Computed values

glassy HfAl2O5, reaction Hf-O + HBr → Hf-Br + H-O of one molecule with one Hf-O bond, at one 2.04 Å bond picked for a low transition state and for a low product, with the attacked Hf bonded to 7 O, and the leaving O to 3 Hf at angles of 99° and 111° to the bond, before the molecule comes / r2SCAN+rVV10 (remark: a learned potential made the glass) / net atomic charge on the attacked Hf (Bader) 2.61 e / Bader charge q(O) of the leaving atom -1.31 e
glassy Hf2Si2O5N2, reaction Hf-O + HBr → Hf-Br + H-O of one molecule with one Hf-O bond, at one 2.02 Å bond picked for a low transition state, with the attacked Hf bonded to 3 O and 2 N, and the leaving O to 1 Si and 1 Hf at an angle of 104° to the bond, with the molecule beside it, before it reacts / r2SCAN+rVV10 (remark: a learned potential made the glass) / net atomic charge on the attacked Hf (Bader) 2.53 e / Bader charge q(O) of the leaving atom -1.50 e / net Bader charge on the reacting molecule's Br -0.18 e / Bader charge of the transferred hydrogen 0.22 e